Calculated properties

We ran HSE on NaCdInCl6 (space group P312, No. 149) (remark: doubtful) and found that its hole mass (harmonic mean over directions) is 2.720 m_e.

When NiPtF6 (space group R-3, No. 148) is calculated with r²SCAN, the hole mass (harmonic mean over directions) is 4.419 m_e, the shear modulus (Hill average) is 32.32 GPa, the Young's modulus (Hill average) is 79.85 GPa, the largest spin moment on one atom is 1.735 μB, the Poisson's ratio (Hill average) is 0.235 and the longitudinal speed of sound in a polycrystal is 3.813 km/s.